Simulation summary

r2SCAN predicts that Sb on C's site in Mo2C (Pbcn) has a Bader charge of Sb of -0.29 e, a magnetic moment of Sb of 0 μB, a relaxation volume of 18.6 Å³, a shortest Sb-Mo distance of 2.47 Å and a shortest Sb-C distance of 2.75 Å.
r²SCAN on r²SCAN+rVV10 geometries gives a Sb atom (bonded to 3 N, and to 2 Cu of the surface) of intact adsorbed Sb(NMe2)3 on bare Cu(111) (coverage 1.14 per nm²) a Bader charge of Sb (ground state) of 1.12 e, a Bader charge of Sb (with the core hole, counting its charge) of 1.04 e and an adsorbate's gain of Bader electrons with the core hole (which overstates the charge transfer) of 0.97.